rev-vdW-DF2 predicts that the band of the rock of CH3 bonded to N (the 3rd highest in wavenumber of 3 such; one mode per cell) at the reacting site before the step SiMe3* → SiMe2* + Me* (earlier: SiMe3(NMe2) dissociates at its bond to NMe2) on bare Al(111) (1.1 nm² cell) (remark: not checked against measurements) has an IR intensity per cell with the field normal to the surface of 0.0 km/mol.
PBEsol on HSE06 geometries gives Ca on Hf's site next to Si on Hf's site in monoclinic HfO2 [P21/c] (charge -1, spin 1/2, about C1 symmetry) (remark: this charge is never the stable one) a total calcium spin population of 0.00 electrons, a total hafnium spin population of -0.01 electrons, a total oxygen spin population of 1.01 electrons and a total silicon spin population of 0.00 electrons.
r²SCAN+rVV10 gives the band of the O-H stretch of OH bonded to Si (2 modes per cell) at the reacting site after the step O-H* + O-Ru(C5H5)* → (O)2Ru* + CpH (earlier: RuCp2 binds at O-H and loses Cp as CpH) on SiO2 (amorphous, surface OH: 4.1 nm⁻²) (1.5 nm² surface cell) (remark: not checked against measurements; one small patch, and a learned potential made the glass; the product may have lower forms) an IR intensity per cell with the field normal to the surface of 37 km/mol.
rev-vdW-DF2 gives the transition state for diffusion of F into the stepped Rh(211) surface (1.4 F atoms/nm², between its most stable site up to 2.15 Å deep and that 2.15 to 4.3 Å deep) (remark: the saddle leads to a state with a displaced host atom) a F vib. freq. (fixed host, lower of 2 modes ⊥ to path) of 318 cm^-1 and a frozen-host vibration frequency of the fluorine atom for the harder of its two modes transverse to the path of 407 cm^-1.
ωB97X-D3(BJ) predicts that the reactant complex of the gas-phase protolysis Rh(C2H4)2(acac) + PH3 → Rh(C2H4)2(PH2) + Hacac (singlet; Hacac: acetylacetone (enol), acac: acetylacetonate) has an entropy minus the summed entropies of the isolated reactants, all at 1 bar and 298 K of -149.4 J/(mol K) and a net charge of the first reactant fragment from Hirshfeld population analysis of -0.21 e.
LAK on r²SCAN geometries predicts that an In atom (bonded to 5 O and 1 H; to 6 O without the defect; 1.91 Å from the defect) at an O vacancy holding one H (charge -1; as H on metal; the missing O was bonded to 2 In and 2 Zn; nearest metals Zn at 1.9 Å, In at 2.1 Å, Zn at 2.7 Å, In at 3.0 Å and Ga at 3.2 Å) in amorphous In-Ga-Zn oxide (In:Ga:Zn = 1:1:2) (remark: such values missed their lab check, which had only other elements; a learned potential made the glass; metals trap two of the electrons, and in HSE06 such forms are almost never as stable as charge +1) has a C_Q(¹¹⁵In) of -172 MHz.
DFT-HSE06 gives the point defect Rh_Hf in HZO [Pc, no. 7] (total spin moment of 1 μB in the -4 charge state and 0 μB in the -5 charge state, with a metastable structure in the -5 charge state) (remark: it has rearranged away from the named sites; one charge is never the lowest (negative U); the host also self-traps holes; such values missed their lab check) an emission linewidth at 0 K for hole capture by the -5 charge state of 0.48 eV.
DD-r²SCAN gives the point defect Cd_Si in diamond cubic silicon [Fd-3m, no. 227] (net magnetization 2 μB (q = 0), 1 μB (q = -1)) (remark: the spin is unsure; such values missed their lab check) an emission linewidth at 0 K for hole capture by the -1 charge state of 0.09 eV.
ωB97X-D3(BJ) gives the reactant complex (RC) of the protolysis Ta(CH3O)2F3(g) + CH3OH(g) → Ta(CH3O)3F2(g) + HF(g) (total electron spin 0) a H-F bond distance (bond that forms during the reaction) of 2.22 Å and a hydrogen-fluorine bond order from Mayer analysis for the bond that the reaction forms of 0.00.
DFT-r2SCAN predicts that a v_In-H_i pair in CuAu-I ordered As2GaIn (In and Ga in alternate (001) planes (the real alloy is mostly random), charge -1, Cs symmetry, local vibrational mode: the highest of 3, mainly a stretch of As-H) has a fraction of the mode's kinetic energy localized on the defect's H atom of 0.99 and a vibration angle of the defect's H atom with respect to the c-axis of 58 degrees.
DFT-r2SCAN predicts that a Ga atom (bonded to 5 O; 1.92 Å from the defect) at an O vacancy (charge +2; the missing O was bonded to 3 Ga; nearest metals Ga at 1.9 Å, Ga at 2.2 Å, Ga at 2.3 Å, Ga at 3.0 Å and Ga at 3.5 Å) in amorphous Ga-Zn-O with Ga:Zn = 5:1 (remark: such values missed their lab check; a learned potential made the glass; the sign means little, as η is near 1) has a ⁷¹Ga quadrupole coupling constant (C_Q) of 15.0 MHz and a quadrupole asymmetry parameter η of 0.99.
HSE06 on r²SCAN geometries gives an In atom (bonded to 6 O; 2.73 Å from the defect) at interstitial H (charge +1; as a hydroxyl; nearest metals In at 2.5 Å, In at 2.6 Å, In at 2.6 Å, In at 2.7 Å and In at 3.2 Å) in amorphous phase of In-Ga-Zn-O with 10:1:1 cation stoichiometry (remark: such values missed their lab check, which had only other elements; a learned potential made the glass) a C_Q(¹¹⁵In) of -108 MHz.
HSE06 on r²SCAN geometries gives an O atom (bonded to 3 Ga; 3.04 Å from the defect) at an O vacancy (charge +2; the missing O was bonded to 3 Ga; nearest metals Ga at 1.9 Å, Ga at 2.1 Å, Ga at 2.4 Å, Ga at 3.5 Å and Ga at 3.5 Å) in amorphous form of Ga2O3 (remark: such values missed their lab check; a learned potential made the glass) a C_Q (e²qQ/h) of ¹⁷O of 4.63 MHz.
r²SCAN with a full core hole predicts that an O atom (of a hydroxyl; neighbours Ga at 1.87 Å (which has 4 O), In at 2.17 Å (6 O); H at 0.983 Å; 0.98 Å from the defect) at interstitial H (charge +1; as a hydroxyl; nearest metals Ga at 2.3 Å, In at 2.6 Å, In at 2.8 Å, Ga at 3.1 Å and In at 3.2 Å) in amorphous phase of In-Ga-Zn-O with 2:1:1 cation stoichiometry (broadened by 1 eV, energy scale aligned to the experimental peak of ZnO) (remark: not checked against measurements; a learned potential made the glass; includes a lasting rearrangement of the glass) has an absorption cross-section at the only O K-edge peak of 1.47 Mb.
LAK on r²SCAN geometries gives a Zn atom (bonded to 4 O at 1.91 to 2.15 Å) in amorphous phase of In-Ga-Zn-O with 5:1:6 cation stoichiometry (non-defective cell, melt-quench realization 6) (remark: such values missed their lab check; a learned potential made the glass) a C_Q(⁶⁷Zn) of 27.3 MHz.
transition-state theory on rev-vdW-DF2//r²SCAN+rVV10 gives the reaction N-SiH2Me* + NH3 → N-SiHMe(NH2)* + H2 (co-reactant's ligand exchange; following N-H* + SiH3Me → N-SiH2Me* + H2; the grafted Si is bonded to one NH of the surface) on (0001) face of β-Si3N4 bearing 6.0 NH2 and 6.0 NH per 100 Å² (cell area 1.50 nm²) (remark: r2SCAN+rVV10 missed its lab check on barriers) a decadic logarithm of the rate of passage over the barrier (s⁻¹ per empty site) starting from gas at 1 Torr and 100 °C of -15.6, a decadic logarithm of the rate of passage over the barrier (s⁻¹ per empty site) starting from gas at 1 Torr and 200 °C of -12.0, a decadic logarithm of the rate of passage over the barrier (s⁻¹ per empty site) starting from gas at 1 Torr and 300 °C of -9.7, a decadic logarithm of the rate of passage over the barrier (s⁻¹ per empty site) starting from gas at 1 Torr and 400 °C of -8.0, a lg(k/s⁻¹) for passage over the barrier from the adsorbed state at 100 °C of -8.1 and a lg(k/s⁻¹) for passage over the barrier from the adsorbed state at 200 °C of -4.0.
PBE0-D3(BJ) on r²SCAN+rVV10 geometries gives the reaction Se-Se + HBr → Se-Br + H-Se of one molecule with one Se-Se bond in amorphous GeSe2 network (at one 2.41 Å bond picked for a low transition state, with the attacked Se bonded to 1 Ge and 1 Se, and the leaving Se to 1 Ge and 1 Se at an angle of 86° to the bond) (remark: barely checked against measurements; a learned potential made the glass; probably about 0.2 eV too low, to judge by coupled cluster on molecules) a TS energy (relative to the isolated molecule and bare glass) of 0.70 eV and an activation energy relative to the molecule's lowest-energy state next to the bond of 1.10 eV.
DFT-r2SCAN gives an O atom (bonded to 1 In and 2 Ga; 2.99 Å from the defect) at an O vacancy (charge +2; the missing O was bonded to 2 Ga; nearest metals Ga at 2.7 Å, Ga at 2.7 Å, Ga at 2.9 Å, Ga at 2.9 Å and Ga at 3.4 Å) in amorphous In-Ga oxide (In:Ga = 1:5) (remark: such values missed their lab check; a learned potential made the glass; includes a lasting rearrangement of the glass) a C_Q (e²qQ/h) of ¹⁷O of 4.00 MHz and a quadrupole asymmetry parameter η of 0.51.
DFT-PBEsol predicts that Hf on Mo's site in a stack of amorphous Al2O3 between Mo(110) electrodes with 6.2 more O per nm² (in the electrode's outer plane at interface 1, at a site bonded to 6 Mo + 3 O, 8.9×10¹³ per cm²) (remark: one site in one model; not checked against measurements) has a formation energy at the electrode's Fermi level (against hcp Hf and bcc Mo) of -2.57 eV.
RPBE gives substitutional Co on Ti sites at the (131) twin boundary of C54-TiSi2 (areal solute density 1/0.73 nm⁻², indices referred to a cell with a < b < c) (remark: not checked against measurements) a ΔE_seg for the lowest-energy segregation site, bulk TiSi2 substitutional reference (negative = attractive) of -0.68 eV.
DFT-r2SCAN gives an O atom (bonded to 1 In and 3 Ga; to 1 In and 2 Ga without the defect; 3.20 Å from the defect) at an O vacancy holding one H (charge +1; as H on metal; the missing O was bonded to 2 Ga; nearest metals Ga at 1.8 Å, Ga at 2.4 Å, Zn at 2.7 Å, Ga at 2.9 Å and Zn at 3.0 Å) in amorphous In-Ga-Zn oxide (In:Ga:Zn = 1:4:1) (remark: not checked against measurements; a learned potential made the glass; without the cell's charged background, about 0.2 eV higher per unit of positive charge; with the core hole its sign may differ) an initial-state O 1s core-level shift (CLS) from the mean O binding energy in the defect-free film of 0.20 eV and an O 1s binding energy shift in the initial-state approximation, relative to the same atom without the defect of 0.14 eV.
RPBE + transition-state theory with a kT/h prefactor predicts that an N atom with a dangling bond and two back bonds to Si near the boundary between nitridated SiO2 and the (110) Si substrate (0.3 Å into the amorphous SiO2 from interface 2, total charge 0, reaction: N-H → bare N + H on a nearby anion) (remark: one path at one site in one model; not checked against measurements) has a common logarithm of the forward rate coefficient in s⁻¹, with zero-point correction, at 125 °C of -13.0 and a common logarithm of the forward rate coefficient in s⁻¹, with zero-point correction, at 400 °C of -2.2.
r²SCAN+rVV10//rev-vdW-DF2 gives C6H6 adsorbed on Pt(111) (remark: the same calculation in rev-vdW-DF2 missed its lab check) an adsorption energy ΔE_ads (exothermic negative) of -2.58 eV and a reaction energy of formation from gaseous CH4 and gaseous H2 of 4.69 eV.
LAK on r²SCAN geometries predicts that an O atom (bonded to 1 In, 2 Ga and 1 Zn; 3.31 Å from the defect) at an O vacancy (charge +2; the missing O was bonded to 1 In, 1 Ga and 1 Zn; nearest metals Zn at 1.7 Å, Ga at 1.9 Å, In at 2.3 Å, Ga at 3.5 Å and Ga at 3.8 Å) in amorphous phase of In-Ga-Zn-O with 2:3:1 cation stoichiometry (remark: such values missed their lab check; a learned potential made the glass) has a C_Q (e²qQ/h) of ¹⁷O of 2.29 MHz.